## La2SeO5 (space group Aem2)
HSE06+D3(BJ) results
calculated VBM–CBM gap: 4.9 eV

## AlGa3Sn4Se4 (space group Pm)
hybrid DFT (HSE06) results
calculated VBM–CBM gap: 0.0 eV

## Cs2Hg2Br2I3Cl (space group Pm), +1.6% uniaxial deformation along [001], cell otherwise fixed
GW (G0W0 from HSE06) results
remark: doubtful: the cell may not be fully relaxed
calculated VBM–CBM gap: 4.3 eV

## U2AsN2 (space group P-3m1)
DFT (r2SCAN) results
calculated VBM–CBM gap: 0.0 eV

## PbH4O2Br2 (space group C2/m)
DD-RSH-CAM results
calculated VBM–CBM gap: 5.7 eV

## Ga7P6Sb (space group Cm)
BEEF-vdW results
calculated VBM–CBM gap: 1.0 eV

## Cs4Ag2PAs (space group Amm2), (100) plane strained biaxially by -1.6%
DFT-PBEsol results
calculated VBM–CBM gap: 0.9 eV

## ZrTiIr6 (space group Fm-3m)
PBEsol+DMFT results
calculated VBM–CBM gap: 0.0 eV

## Ag5Sn2 (space group P-1), (010) plane strained biaxially by -1.6%
DFT (r2SCAN) results
calculated VBM–CBM gap: 0.0 eV

## C32H26P2O4 (space group P-1)
HSE06+D3(BJ) results
calculated VBM–CBM gap: 1.8 eV

## PbFe2F6 (space group P-31m)
WC results
calculated VBM–CBM gap: 0.0 eV

## C15H7Cl2N4O2 (space group P2_1/c), 2 GPa
HSE06+D3(BJ) results
remark: doubtful: the cell isn't fully relaxed
calculated VBM–CBM gap: 0.7 eV

## VBr2I (space group Ama2), up-down-up-down spin configuration
DFT (LDA) results
calculated VBM–CBM gap: 0.0 eV

## Mg2Zn3S2Se3 (space group Imm2)
DFT (r2SCAN) results
calculated VBM–CBM gap: 2.5 eV

## TiZrN2 (space group C2/m)
DFT-PBEsol results
calculated VBM–CBM gap: 0.0 eV

## GaB4As3PSb (space group P1), at 6 GPa
hybrid DFT (HSE06) results
calculated VBM–CBM gap: 1.5 eV

## Ac2SiI2 (space group P-3m1), (0001) plane strained biaxially by +2%
r²SCANh results
calculated VBM–CBM gap: 1.0 eV

## SrCo4P3 (space group P4/mmm), with the lattice vectors of SrRh4P3
DFT (r2SCAN) results
calculated VBM–CBM gap: 0.0 eV

## Pb3SnS2Se2 (space group Pmm2)
hybrid DFT (HSE06) results
calculated VBM–CBM gap: 0.4 eV

## Ba2CoAl (space group R3m)
hybrid DFT (HSE06) results
calculated VBM–CBM gap: 0.0 eV

## C4H6S2 (space group Fdd2)
HSE06+D3(BJ) results
calculated VBM–CBM gap: 4.9 eV

## MgNa2SnS4 (space group P-42m)
hybrid DFT (HSE06) results
calculated VBM–CBM gap: 2.7 eV

## C6H28N6S6Sn2 (space group P-1)
hybrid DFT (HSE06) results
calculated VBM–CBM gap: 4.0 eV

## Sn4GeSi7 (space group P3m1)
hybrid DFT (HSE06) results
remark: doubtful: so small a gap may close between the k-points
calculated VBM–CBM gap: 0.0 eV

## MgTl2P2 (space group P6_3/mmc)
hybrid DFT (HSE06) results
calculated VBM–CBM gap: 0.0 eV

## In2AlN3 (space group P3m1), +0.5% uniaxial strain along [0001]
LAK results
calculated VBM–CBM gap: 0.9 eV

## Y3ScPt4Ag4 (space group Cm), +3.6% uniaxial deformation along [100], cell otherwise fixed
r²SCAN+SOC results
calculated VBM–CBM gap: 0.0 eV

## MgCd2Zn4Te7 (space group R3m), at 2 GPa
hybrid DFT (HSE06) results
calculated VBM–CBM gap: 1.9 eV

## SbSe2 (space group C2/m)
r²SCAN50 results
calculated VBM–CBM gap: 3.3 eV

## WAs (space group Pnma), (001) plane strained biaxially by +2%
DFT-PBEsol results
calculated VBM–CBM gap: 0.0 eV

## Ga3Al2N4Sb (space group Cm), +3% (001) biaxial strain, out-of-plane dimension fixed
DFT (r2SCAN) results
calculated VBM–CBM gap: 0.0 eV

## CdZrF6 (cadmium hexafluorozirconate) (space group P-31c), -1.5% (0001) biaxial strain, out-of-plane dimension fixed
CAM-B3LYP results
calculated VBM–CBM gap: 11.3 eV